DFT results

Formula & Space group & System & Theory & Surface energy per unit area [J/m^2] \\
\hline
KSnAs & P63mc & (10-10) surface, 10.7 Å film & PET-MAD-S 1.6 (machine-learned potential) & 0.66 \\